First-principles data

Crystal, Symmetry, Case, Method, Remark, Result
monoclinic HfO2, #14, "iron in an interstitial position (Fe_i), net spin 3 μB at charge +1 and 2 μB at charge 0", DD-r²SCAN, such values missed their lab check, vertical photoionization energy (electron release from charge 0) 2.44 eV
amorphous SiO2 with 4.1 Si-CH3 per nm², -, "one impact of a neutral 25 eV Kr atom, incident along the normal, on a line that passes 0.98 Å from H 1.2 Å above the top and 1.54 Å from H 1.4 Å above the top, slab at 0 K, at the moment of the greatest force on the projectile", r²SCAN+rVV10 on r²SCAN geometries, "not checked against measurements; one trajectory, not a mean; a learned potential made the glass", potential energy (relative to the slab at rest and the projectile far away) 6.42 eV